According to LDA, hexagonal Hf₃Zn₂CoGa₃ (space group P-6) has a DOS within ~0.4 eV of EF of 0.483 states/eV per atom.
According to PBE+D3(BJ), a 2D slab of monoclinic BiSb₃Se₃Te₃ (space group Cm) (number of layers: 2) has an electron effective mass of 0.12 m_e.
At the HSE level, a 2D slab of B₄P₃N shows a calculated Eg of 2.19 eV.
At the BLYP+D3 level, a neutral Si vacancy in SnGeSi2O8 (space group Cmmm) (24-atom cell) shows a total spin magnetic moment of the cell of 3.974 μ_B and a maximum local spin moment of 0.587 μ_B.
At the LDA level, the (110) surface of TaC (space group F-43m) (6.8 Å film) shows an electron affinity χ of 4.39 eV.
According to PBE+D3(BJ), orthorhombic TiMo₂TaS₈ (space group Pmm2) has a DOS within ~0.4 eV of EF of 0.497 states/eV per atom.
According to WC, the V(Se)[0] defect in rhombohedral TlBiSeTe (space group R3m) (28-site supercell) has a calculated largest eigenvalue gap in the neighborhood of the Fermi level of 0.348 eV and a calculated E_LUMO − E_HOMO of 0.348 eV.
According to GGA-PBE, tetragonal GaSb (space group I-4m2) has an average volume per atom of 24.0 A^3/atom.
At the PBE+D3(BJ) level, a neutral Ga-on-Se antisite (site 2 of 2) in Ga2SeS (space group P3m1) (32-atom cell, from the pure elements) shows an E_form of 3.12 eV.
At the GGA-PBEsol level, a 2D slab of TaW₃S₈ shows a DOS within ~0.4 eV of EF of 0.285 states/eV per atom.
According to PET-MAD-S 1.6 (machine-learned potential), cubic BaSrMgWO₆ (space group F-43m) has an incompressibility of 134 GPa.
According to GGA-PBE, rhombohedral Hg₅SSe₂Te₂ (space group R3m) (remark: without LO-TO splitting) has a highest phonon wavenumber at q = 0 (without LO–TO splitting) of 229 cm⁻¹.
At the GGA-PBEsol level, trigonal Cd₂ZnSTe₂ (space group P3m1) shows a calculated largest eigenvalue gap in the neighborhood of the Fermi level of 0.229 eV and a calculated E_LUMO − E_HOMO of 0.229 eV.
According to GGA-PBEsol, a (100) slab of tetragonal LaCu₂Ge₂ (space group I4/mmm) (4.2 Å thick film) has a surface energy σ of 1.41 J/m^2.
At the PW91 level, a (110) slab of AlAs (8.1 Å thick film) (remark: doubtful: it includes the strain energy of another functional's geometry) shows a surface energy σ of 0.71 J/m^2.
At the GGA-PBE level, In substituting for Si (next to 4 Si) in SnCSi6 (space group P-42m) (8.33% In) shows a c-axis length of 5.334 Å, an average distance from the impurity site to the 4 nearest atoms of 2.558 Å and a relative change in volume per atom of 3.706 %.
According to PBE0@PBE, the (010) surface of GeSi2N4 (space group P21/m) (4.4 Å film) has an electron affinity χ of 4.48 eV.
According to LDA, a (10-10) film of Re3Co (about 9 Å thick, with W for the outermost Re) has a calculated Eg of 0.00 eV.
At the PBE0@PBE level, a (010) slab of monoclinic InGa₂Al₂As₅ (space group Cm) (4.1 Å thick film) shows a valence band maximum below the vacuum level of 6.12 eV.
At the SevenNet-l3i5 (machine-learned potential) level, orthorhombic MgZnCd₂O₄ (space group Amm2) shows an average volume per atom of 14.5 A^3/atom.
According to GGA-PBE, the Oᵢ[0] defect in tetragonal HfZrGe₂O₈ (space group I-4) (pure-element reservoirs, 24-atom supercell) has an E_form of 2.30 eV.
At the revPBE level, a (11-20) slab of hexagonal SrLaGe₄ (space group P6/mmm) (4.4 Å thick film) (remark: doubtful: it includes the strain energy of another functional's geometry) shows a surface energy σ of 0.46 J/m^2.
At the r²SCAN level, trigonal TaNb₂Cr₃N₆ (space group P31m) shows an average volume per atom of 11.9 A^3/atom.
According to rigid-ion Morse (force field), monoclinic ordered Sn₀.₇₅Si₀.₂₅O₂ (space group C2) has a G_VRH of 61.96 GPa, a modulus of elasticity (Hill average) of 164.2 GPa, a maximum zone-centre phonon frequency ω_max of the modelled cell of 843.7 cm⁻¹, a νH of 0.325, a vL (polycrystal) of 6.451 km s⁻¹ and a transverse elastic wave velocity in the polycrystal of 3.286 km s⁻¹.